First-principles data

When Sc2Se2Te (space group Immm, #71) is calculated with r²SCAN+rVV10 with HSE06 band edges, the p-type doping limit above the VBM is 0.24 eV and the n-type doping limit below the CBM is -0.38 eV.
We ran r²SCAN+rVV10 with HSE06 band edges on r-boron monosulfide and found that its p-type doping limit above the VBM is -2.09 eV and its n-type doping limit below the CBM is 0.17 eV.
When Ag2GeMgS4 (space group I-4, #82) is calculated with r²SCAN with HSE06 band edges, the p-type doping limit above the VBM is 0.49 eV and the n-type doping limit below the CBM is 0.85 eV.
When AsBePSi (space group I212121, #24) is calculated with r²SCAN with HSE06 band edges, the p-type doping limit above the VBM is -0.20 eV and the n-type doping limit below the CBM is -0.18 eV.
We ran r²SCAN with HSE06 band edges on NaPO3NH3 (monosodium phosphoramidate) (space group P63, #173) (remark: only lower bounds) and found that its p-type doping limit above the VBM is 2.12 eV and its n-type doping limit below the CBM is 2.43 eV.
We ran r²SCAN+rVV10 with HSE06 band edges on HgCdTe2 (space group P-4m2) and found that its p-type doping limit above the VBM is -0.20 eV and its n-type doping limit below the CBM is -0.31 eV.
We ran r²SCAN with HSE06 band edges on Na6MgS4 (space group P63mc) and found that its p-type doping limit above the VBM is 0.76 eV and its n-type doping limit below the CBM is -0.16 eV.
We ran r²SCAN with HSE06 band edges on ordered MgSe0.5S0.5 (space group R-3m, #166) and found that its p-type doping limit above the VBM is -0.11 eV and its n-type doping limit below the CBM is -0.05 eV.
We ran r²SCAN with HSE06 band edges on rhombohedral silver bismuth selenide (space group R-3m, #166) and found that its p-type doping limit above the VBM is 0.02 eV and its n-type doping limit below the CBM is 0.32 eV.
We ran r²SCAN+rVV10 with HSE06 band edges on ordered Ga0.875Al0.125Sb (space group F-43m, #216) and found that its p-type doping limit above the VBM is -0.78 eV and its n-type doping limit below the CBM is -0.13 eV.
We ran r²SCAN with HSE06 band edges on KErO2 (space group R-3m) (remark: only lower bounds) and found that its p-type doping limit above the VBM is 0.31 eV and its n-type doping limit below the CBM is 1.23 eV.
When SrLaAsSe (space group R3m) is calculated with r²SCAN+rVV10 with HSE06 band edges, the p-type doping limit above the VBM is 0.48 eV and the n-type doping limit below the CBM is -0.05 eV.
We ran r²SCAN+rVV10 with HSE06 band edges on BiI3 (bismuth triiodide) (space group P-31m, #162) and found that its p-type doping limit above the VBM is 0.50 eV.
We ran r²SCAN with HSE06 band edges on K3B6O10Br (space group R3m) (remark: only lower bounds) and found that its p-type doping limit above the VBM is 0.63 eV.
We ran r²SCAN with HSE06 band edges on CdCu2GeS2Se2 (space group C2, #5) and found that its p-type doping limit above the VBM is 0.07 eV and its n-type doping limit below the CBM is 0.40 eV.
When SI2O6 (iodosyl sulfate) (space group C2/c, #15) is calculated with r²SCAN+rVV10 with HSE06 band edges (remark: only lower bounds), the p-type doping limit above the VBM is 0.37 eV.